Calculations on the (102) surface of CuAuAl2Te4 in I-4 (ending in Te over CuAuAl2Te3, from the bulk band edges) with HSE06 yield a conduction band minimum below the vacuum level of 3.57 eV.

With r²SCAN+rVV10, we obtain for the (102) surface plane of Cu2BeSiTe4 in I-42m (top layer Cu2BeSiTe4, then Cu2BeSiTe4, from the bulk band edges) a conduction band minimum below the vacuum level of 4.45 eV.

With HSE06, we obtain for the (001) surface plane of Sc2V2O7 in P-1 (top layer ScO, then O, from the bulk band edges) a conduction band minimum below the vacuum level of 3.65 eV.

Calculations on the (01-12) surface plane of calcite-type CrBO3 (top layer a half-occupied layer of BO, then O, from the bulk band edges) with HSE06 yield a conduction band minimum below the vacuum level of 4.57 eV.

With HSE06, we obtain for the (12-1) surface plane of Y3VO5(OH)3 in P2_1/m (top layer H (out of O3H2), then OH, O3H (out of O3H2) and VO, from the bulk band edges) a conduction band minimum below the vacuum level of 1.43 eV.

Calculations on the (010) surface plane of BaAu2SiTe4 in I222 (top layer 2 Te, then BaAu2Si, from the bulk band edges) with HSE06 yield a conduction band minimum below the vacuum level of 4.37 eV.

Calculations on the (11-20) surface plane of LaMoN3 in R3c (top layer a half-occupied layer of N, then a half-occupied layer of N and N, from the bulk band edges) with HSE06 yield a conduction band minimum below the vacuum level of 3.70 eV.

With HSE06, we obtain for the (001) surface of Mg3Hg2Se5 in I-4m2 (ending in half a plane of Hg over Se and Hg, from the bulk band edges) a conduction band minimum below the vacuum level of 4.39 eV.

With HSE06, we obtain for the (11-20) surface of KZnBe3F9 in P-6c2 (ending in half a plane of Be2F4 over F, from the bulk band edges) a conduction band minimum below the vacuum level of 2.07 eV.

With r2SCAN, we obtain for the (010) surface plane of perovskite SrHfS3 (top layer S, then Hf, from the bulk band edges) a conduction band minimum below the vacuum level of 4.81 eV.

With r2SCAN, we obtain for the (001) surface of Rb2Pt(CN)4 in Imma (ending in 2 N over half a plane of Rb and 2 C, from the bulk band edges) a conduction band minimum below the vacuum level of 3.73 eV.

Calculations on the (10-1) surface plane of RbVF4·2H2O in C2/c (top layer H, then FHO, from the bulk band edges) with r²SCAN+U yield a conduction band minimum below the vacuum level of 2.62 eV.

With r²SCAN+U, we obtain for the (11-2) surface plane of MnVF5 in C2/c (top layer 2 F, then F, from the bulk band edges) a conduction band minimum below the vacuum level of 4.66 eV.

With HSE06, we obtain for the (001) surface of La11Y5O24 in C2 (ending in LaO2 over Y2O2, LaO2 and LaO2, from the bulk band edges) a conduction band minimum below the vacuum level of 0.84 eV.

With r²SCAN+U, we obtain for the (010) surface of MnSc2TeO8 in Cmmm (ending in 2 O over MnSc2TeO4, from the bulk band edges) a conduction band minimum below the vacuum level of 6.54 eV.

With HSE06, we obtain for the (110) surface of Al2Si2O7 in C2/c (ending in O (out of SiO) over Si (out of SiO) and O, from the bulk band edges) a conduction band minimum below the vacuum level of 1.94 eV.

With HSE06, we obtain for the (10-1) surface plane of WP3O9 in Cc (top layer P, then O, from the bulk band edges) a conduction band minimum below the vacuum level of 1.48 eV.

Calculations on the (100) surface plane of half-Heusler YPdSb in F-43m (top layer Pd, then YSb, from the bulk band edges) with HSE06 yield a conduction band minimum below the vacuum level of 3.32 eV.

With r²SCAN+U, we obtain for the (001) surface plane of alpha-CoSO4 (top layer a half-occupied layer of Co, then O, from the bulk band edges) a conduction band minimum below the vacuum level of 2.82 eV.

With HSE06, we obtain for the (010) surface plane of beta-Sn2P2O7 (top layer a half-occupied layer of O, then Sn, from the bulk band edges) a conduction band minimum below the vacuum level of 3.04 eV.

With r²SCAN+rVV10, we obtain for the (100) surface plane of PbSe3 in P2_1/m (top layer Se, then Se and Pb, from the bulk band edges) a conduction band minimum below the vacuum level of 4.69 eV.

With r²SCAN+rVV10, we obtain for the (11-20) surface plane of ordered CdTe0.25Se0.75 in R3m (top layer Cd4TeSe3, then Cd4TeSe3, from the bulk band edges) a conduction band minimum below the vacuum level of 4.95 eV.

With HSE06, we obtain for the (001) surface plane of CaAlSiN3 in P2_1 (top layer 2 N, then AlSi, from the bulk band edges) a conduction band minimum below the vacuum level of 2.95 eV.

With HSE06, we obtain for the (11-1) surface plane of pavonite (AgBi3S5) (top layer S, then BiS, from the bulk band edges) a conduction band minimum below the vacuum level of 4.11 eV.